formula	system	method	remark	result
alpha-Al₂O₃	F replacing O complexed with F replacing O (F_{O}–F_{O}), in its lowest form at each charge	DD-r2SCAN	the pair may not be bound; its two charges lie on unlike sites or axes; not checked against measurements	transition level above valence band (+2/0) 7.97 eV; pressure coefficient of the transition level's height above the valence band (+2/0) 19 meV/GPa; pressure coefficient of the transition level's depth below the conduction band (+2/0) 31 meV/GPa
one N atom replacing one O atom in amorphous In-Ga-Zn oxide (In:Ga:Zn atomic ratio 1:3:2)	at an O site originally bonded to Ga at 1.87 Å, Ga at 1.87 Å, Ga at 1.88 Å	DD-PBE0	a learned potential made the glass; not checked against measurements, and a related check on crystals missed; a single hole may be bound too weakly; one site in one model	transition level below conduction band (+1/0) 2.34 eV; transition level below conduction band (0/-1) 1.50 eV; transition level above valence band (+1/0) 1.74 eV; transition level above valence band (0/-1) 2.58 eV
the gas-phase reaction Si(NHMe)4 → SiH(NHMe)3 + HN=CH2	-	transition-state theory on r2SCAN-D4//PBE0-D3(BJ)	not checked against measurements	log10 of the high-pressure rate constant in s⁻¹ (200 °C) -22.1; log10 of the high-pressure rate constant in s⁻¹ (300 °C) -15.9; log10 of the high-pressure rate constant in s⁻¹ (400 °C) -11.6
polar o-phase (Pca21) ZrO₂ (101) film with 8 layers of metal ions and vacuum on both sides	polar axis c, with 3 H2O taken up on each face and 1 × (H⁺ taken off on the positive face and H⁺ added on the negative face) per 37 Å² cell	r2SCAN+rVV10	not checked against measurements	spacing between cation layers 7 and 8 (counted from the polarization's positive face) 1.800 Å
isolated neutral Ca–Hg atom pair	lowest electronic state found, spin-unrestricted	scalar-relativistic PBE0	unlike r2SCAN's	net number of unpaired spins (2.4 Å apart) 0.00
H-containing amorphous SiOCN (11 at.% H, simulated as Si₄₀O₄₀N₁₈C₁₀H₁₄)	reaction Si-N + H2 → Si-H + H-N of one molecule with one Si-N bond, at one 1.71 Å bond picked as typical, with the attacked Si bonded to 1 O and 3 N, and the leaving N to 3 Si at angles of 117° and 135° to the bond, in the product	r2SCAN+rVV10	the glass is a bond-switching model; the attacked bond doesn't fully break	distance from the attacked Si to the leaving N 1.88 Å; distance from the attacked Si to the molecule's attacking H 1.51 Å; distance from the molecule's attacking H to the transferred H 3.21 Å; distance from the leaving N to the transferred H 1.03 Å
amorphous indium gallium zinc oxide with an atomic ratio of In:Ga:Zn = 2:1:3	In atom (bonded to 5 O; 2.47 Å from the defect) at an O vacancy holding two H (charge +2; as one H on metal and a hydroxyl; the missing O was bonded to 1 In and 3 Zn; nearest metals Zn at 1.7 Å, Zn at 2.2 Å, Zn at 2.2 Å, In at 2.5 Å and Zn at 3.0 Å)	HSE06 on r2SCAN geometries	such values missed their lab check, which had only other elements; a learned potential made the glass	quadrupole coupling C_Q of ¹¹⁵In 405 MHz
hydrogen interstitial (H_i) in a-In-Ga-Zn-O with In:Ga:Zn = 3:1:2	charge -1, with H bonded to Zn at 1.64 Å, Zn at 1.79 Å, and 2.77 Å from the nearest O	r2SCAN	a learned potential made the glass; this method's wavenumbers just missed their lab check	highest harmonic wavenumber of H 1487 cm-1; Bader charge of H -0.42 e
the gas-phase dissociation SnMe3(SiH3) → SnMe2(SiH3) + CH3	-	ωB97M-V//ωB97X-D3(BJ)	not checked against measurements	bond dissociation energy at 0 K 2.91 eV
baddeleyite-type HfO₂	N replacing O (N_{O}), on the O site with 3 Hf neighbours at a mean 2.08 Å, net spin 1 μB at charge +4 and 0 μB at charge +3, in a metastable form at charge +4	r2SCAN	it has rearranged away from the named sites; one charge is never the lowest (negative U); the host also self-traps holes; such energies were too low in their lab check	vertical photoionization energy (hole release from charge +4) 1.72 eV
gas-phase ion-pair formation e⁻ + HfCl3(Me-amd) → HfCl3⁺ + Me-amd⁻ + e⁻	Me-amd: N,N'-dimethylacetamidinato	PBE0-D3(BJ)//ωB97X-D3(BJ)	not checked against measurements	thermochemical threshold energy at 0 K 11.23 eV
Al_Sn point defect in suspended monolayer 1T-SnS₂	-	HSE06	-	most stable charge with Fermi level in mid gap -1 e; highest stable charge 1 e; lowest stable charge -1 e